MgZn2O3 in Cm, no. 8, Cm ordering, 50% unlike pairs | MACE-MPA-0+D3(BJ) (machine-learned potential) | formation energy: -2.00 eV per atom
LaLuScAlO6 in R3, no. 146 | MACE-MPA-0 (machine-learned potential) | formation energy: -3.44 eV per atom
SnCdS2 in P-6m2, no. 187 | rev-vdW-DF2 | formation energy: -0.35 eV per atom
InB2As3 in Fmm2 | rVV10 | formation energy: 0.45 eV per atom